{"compound": "cubic potassium hexafluorosilicate", "method": "DFT (PBEsol)", "average high-frequency dielectric constant": 1.917, "zero-frequency electronic refractive index (directional average)": 1.385, "linear birefringence (e-ray index minus o-ray index)": 0.000, "measured": "refractive index = 1.3391 (I1_1 type, at 589 nm)"}
{"compound": "dihafnium silicide (Hf2Si)", "space_group": "P-62m, hexagonal", "system": "(10-10) surface plane, film 6.3 angstroms in thickness", "method": "r2SCAN meta-GGA", "electronic DOS in a window of about ±0.2 eV centered on the Fermi energy [states/eV per atom]": 1.184}
{"compound": "(1 0 0) AgTeI surface", "space_group": "C2/m, monoclinic", "system": "film 10.9 angstroms in thickness", "method": "r2SCAN meta-GGA", "VBM depth below vacuum [eV]": 5.5}
{"compound": "MgIn3Sn2", "space_group": "Cmmm, orthorhombic", "method": "optB88-vdW", "electronic DOS in a window of about ±0.2 eV centered on the Fermi energy [states/eV per atom]": 0.437}